First-principles data

formula  system  method  remark  initial-state O 1s binding-energy shift (relative to its element's mean in the defect-free film) [eV]  initial-state O 1s binding-energy shift (relative to the same atom without the defect) [eV]
amorphous InGaZnO4 of low density (5.24 g/cm³)  O atom (bonded to 1 In, 1 Ga and 1 Zn; 3.02 Å from the defect) at an O vacancy (charge +2; the missing O was bonded to 2 In and 1 Ga; nearest metals In at 2.4 Å, Ga at 2.5 Å, In at 2.6 Å, Ga at 3.2 Å and In at 3.4 Å)  r2SCAN  not checked against measurements; a learned potential made the glass; without the cell's charged background, about 0.2 eV higher per unit of positive charge; with the core hole its sign may differ  0.68  0.81